| Formula | Space group | Method | Remark | ΔEf [eV atom⁻¹] |
|---|---|---|---|---|
| SnCGeSi5 | Pmm2 | r²SCAN | - | 0.29 |
| ordered AgNiAs₀.₅P₀.₅ | P4mm, tetragonal | MS-PBEl | doubtful: it includes the strain energy of another functional's geometry | -0.07 |
| Ca4SbTe2Cl | I4/mmm | r²SCAN | - | -1.84 |
| AuGaSeS | C2 | r²SCAN | - | -0.45 |